Q: What does LAK on r²SCAN geometries give for an O atom (bonded to 1 Ga and 2 Zn; to 1 Ga and 3 Zn without the defect; 2.89 Å from the defect) at interstitial H (charge +1; as a hydroxyl; nearest metals Zn at 2.4 Å, Zn at 2.5 Å, Zn at 2.6 Å, Zn at 3.2 Å and Zn at 3.2 Å) in amorphous Ga-Zn oxide (Ga:Zn = 1:2) (remark: such values missed their lab check; a learned potential made the glass)?
A: The ¹⁷O NMR quadrupolar coupling parameter C_Q is 5.26 MHz.

Task: estimate the LAK on r²SCAN geometries result for an O atom (bonded to 3 In; 3.80 Å from the defect) at interstitial H (charge +1; as a hydroxyl; nearest metals In at 2.6 Å, In at 2.7 Å, In at 2.8 Å, In at 2.9 Å and In at 3.0 Å) in amorphous In-Zn oxide (In:Zn = 5:1) (remark: such values missed their lab check; a learned potential made the glass).
Answer: ¹⁷O NMR quadrupolar coupling parameter C_Q 4.22 MHz

Q: What does r2SCAN meta-GGA give for an O atom (bonded to 2 In and 2 Zn; 3.11 Å from the defect) at an O vacancy holding one H (charge +1; as H on metal; the missing O was bonded to 1 In and 2 Zn; nearest metals Zn at 1.9 Å, Zn at 2.0 Å, In at 2.3 Å, Zn at 2.8 Å and Zn at 3.1 Å) in non-crystalline In–Ga–Zn oxide with [In]:[Ga]:[Zn] = 5:1:6 (remark: such values missed their lab check; a learned potential made the glass; includes a lasting rearrangement of the glass)?
A: The ¹⁷O NMR quadrupolar coupling parameter C_Q is 2.02 MHz and the EFG asymmetry parameter η is 0.86.

Q: What does HSE06 on r²SCAN geometries give for an O atom (bonded to 2 In and 2 Zn at 2.02 to 2.26 Å) in amorphous In-Ga-Zn oxide (In:Ga:Zn = 5:1:3) (defect-free, quenched sample 6) (remark: such values missed their lab check; a learned potential made the glass)?
A: The ¹⁷O NMR quadrupolar coupling parameter C_Q is 4.38 MHz.

Q: What does r2SCAN meta-GGA give for an O atom (bonded to 1 Ga and 2 Zn; to 2 Ga and 2 Zn without the defect; 3.69 Å from the defect) at interstitial H (charge +1; as a hydroxyl; nearest metals Ga at 2.3 Å, Ga at 2.3 Å, Zn at 2.4 Å, Ga at 2.7 Å and Zn at 3.0 Å) in amorphous Ga-Zn oxide (Ga:Zn = 1:1) (remark: such values missed their lab check; a learned potential made the glass; includes a lasting rearrangement of the glass)?
A: The ¹⁷O NMR quadrupolar coupling parameter C_Q is -4.17 MHz and the EFG asymmetry parameter η is 0.55.

Task: estimate the r2SCAN meta-GGA result for an O atom (bonded to 2 Ga and 1 Zn; 3.78 Å from the defect) at an O vacancy holding one H (charge +1; as H on metal; the missing O was bonded to 1 In, 1 Ga and 2 Zn; nearest metals Zn at 1.9 Å, Zn at 2.0 Å, Ga at 2.4 Å, In at 2.4 Å and Zn at 2.9 Å) in amorphous In-Ga-Zn oxide (In:Ga:Zn = 1:3:6) (remark: such values missed their lab check; a learned potential made the glass).
Answer: ¹⁷O NMR quadrupolar coupling parameter C_Q 5.71 MHz and EFG asymmetry parameter η 0.70

Task: estimate the r2SCAN meta-GGA result for an O atom (bonded to 1 In and 3 Ga; to 1 In and 2 Ga without the defect; 3.05 Å from the defect) at interstitial H (charge -1; as a hydroxyl; nearest metals In at 2.4 Å, Ga at 2.4 Å, In at 2.6 Å, In at 2.6 Å and In at 3.1 Å) in non-crystalline In-Ga oxide of metal composition In:Ga = 2:1 (remark: such values missed their lab check; a learned potential made the glass; metals trap two of the electrons, and in HSE06 such forms are almost never as stable as charge +1; includes a lasting rearrangement of the glass).
Answer: ¹⁷O NMR quadrupolar coupling parameter C_Q 4.08 MHz and EFG asymmetry parameter η 0.42

Q: What does r2SCAN meta-GGA give for an O atom (bonded to 2 Ga and 1 Zn; 1.70 Å from the defect) at interstitial H (charge +1; as a hydroxyl; nearest metals Ga at 2.6 Å, Ga at 2.6 Å, In at 2.7 Å, Zn at 2.8 Å and Ga at 2.8 Å) in non-crystalline In–Ga–Zn oxide with [In]:[Ga]:[Zn] = 2:3:1 (remark: such values missed their lab check; a learned potential made the glass; includes a lasting rearrangement of the glass)?
A: The ¹⁷O NMR quadrupolar coupling parameter C_Q is 3.71 MHz and the EFG asymmetry parameter η is 0.37.

Q: What does HSE06 on r²SCAN geometries give for an O atom (bonded to 2 Ga and 2 Zn at 1.87 to 2.22 Å) in non-crystalline Ga-Zn oxide of metal composition Ga:Zn = 5:1 (defect-free, quenched sample 5) (remark: such values missed their lab check; a learned potential made the glass; the sign means little, as η is near 1)?
A: The ¹⁷O NMR quadrupolar coupling parameter C_Q is -3.43 MHz.

Task: estimate the LAK on r²SCAN geometries result for an O atom (bonded to 2 Ga; 3.18 Å from the defect) at an O vacancy (charge 0; the missing O was bonded to 1 In and 2 Ga; nearest metals Ga at 1.3 Å, Ga at 1.8 Å, In at 2.4 Å, Ga at 3.3 Å and Ga at 3.6 Å) in non-crystalline In-Ga oxide of metal composition In:Ga = 1:5 (remark: such values missed their lab check; a learned potential made the glass).
Answer: ¹⁷O NMR quadrupolar coupling parameter C_Q -4.97 MHz

Q: What does r2SCAN meta-GGA give for an O atom (bonded to 1 In and 3 Zn; 3.76 Å from the defect) at interstitial H (charge -1; as a hydroxyl; nearest metals Zn at 2.3 Å, Zn at 2.3 Å, Zn at 2.5 Å, Zn at 2.5 Å and In at 2.6 Å) in amorphous In-Zn oxide (In:Zn = 1:5) (remark: such values missed their lab check; a learned potential made the glass; it may ionize in a larger cell; metals trap two of the electrons, and in HSE06 such forms are almost never as stable as charge +1)?
A: The ¹⁷O NMR quadrupolar coupling parameter C_Q is -3.26 MHz and the EFG asymmetry parameter η is 0.36.

Task: estimate the r2SCAN meta-GGA result for an O atom (bonded to 2 In and 1 Ga at 1.79 to 2.30 Å) in non-crystalline In-Ga oxide of metal composition In:Ga = 1:2 (defect-free, quenched sample 5) (remark: such values missed their lab check; a learned potential made the glass).
Answer: ¹⁷O NMR quadrupolar coupling parameter C_Q 5.81 MHz and EFG asymmetry parameter η 0.74

Task: estimate the r2SCAN meta-GGA result for an O atom (bonded to 3 In and 1 Ga; 3.12 Å from the defect) at an O vacancy holding two H (charge +2; as one H on metal and a hydroxyl; the missing O was bonded to 2 In and 2 Ga; nearest metals Ga at 1.8 Å, In at 2.4 Å, Ga at 2.4 Å, In at 2.4 Å and Ga at 3.4 Å) in non-crystalline In-Ga oxide of metal composition In:Ga = 3:1 (remark: such values missed their lab check; a learned potential made the glass).
Answer: ¹⁷O NMR quadrupolar coupling parameter C_Q 2.79 MHz and EFG asymmetry parameter η 0.67

Q: What does r2SCAN meta-GGA give for an O atom (bonded to 1 In and 2 Ga; 2.91 Å from the defect) at an O vacancy holding one H (charge +1; as H on metal; the missing O was bonded to 2 In and 2 Ga; nearest metals Ga at 1.6 Å, In at 2.2 Å, In at 2.3 Å, Ga at 2.6 Å and Ga at 3.6 Å) in amorphous In-Ga oxide (In:Ga = 1:1) (remark: such values missed their lab check; a learned potential made the glass)?
A: The ¹⁷O NMR quadrupolar coupling parameter C_Q is 6.03 MHz and the EFG asymmetry parameter η is 0.20.

Task: estimate the r2SCAN meta-GGA result for an O atom (bonded to 2 In, 1 Ga and 1 Zn; 3.88 Å from the defect) at an O vacancy holding two H (charge +2; as one H on metal and a hydroxyl; the missing O was bonded to 2 In, 1 Ga and 1 Zn; nearest metals Zn at 1.8 Å, Ga at 1.9 Å, In at 2.8 Å, In at 2.8 Å and In at 3.2 Å) in amorphous In-Ga-Zn oxide (In:Ga:Zn = 3:2:1) (remark: such values missed their lab check; a learned potential made the glass).
Answer: ¹⁷O NMR quadrupolar coupling parameter C_Q 2.57 MHz and EFG asymmetry parameter η 0.86

Q: What does HSE06 on r²SCAN geometries give for an O atom (bonded to 2 In and 1 Zn; 2.86 Å from the defect) at interstitial H (charge -1; as H on metal; nearest metals Zn at 1.6 Å, Zn at 1.7 Å, Zn at 2.8 Å, Zn at 2.8 Å and Ga at 3.0 Å) in non-crystalline In–Ga–Zn oxide with [In]:[Ga]:[Zn] = 2:1:3 (remark: such values missed their lab check; a learned potential made the glass; usually not the lowest form at this charge)?
A: The ¹⁷O NMR quadrupolar coupling parameter C_Q is 4.70 MHz.